{"compound": "NaCl-type Al₀.₇₅Sc₀.₂₅N with 4.17% Zn and 4.17% Zr substitution on the cation sublattice", "system": "fully relaxed, single Al₃₂Sc₁₂Zr₂Zn₂N₄₈ SQS", "method": "DFT-PBEsol", "remark": "not checked against measurements", "a [Å]": 4.211}
{"compound": "Be-Zr co-doped h-BN-like GaN (16.7% Be, 16.7% Zr of cation sites), constrained to be planar", "system": "fully relaxed, single Ga₃₂Be₈Zr₈N₄₈ SQS", "method": "DFT-PBEsol", "remark": "not checked against measurements", "a [Å]": 3.304, "unit-cell parameter c [Å]": 4.753}